Pd7SnP2Te2 in I4/mmm was studied in PET-OMat-S (machine-learned potential), where its C44 equals 27.64 GPa and its Poisson's ratio (Hill) equals 0.353.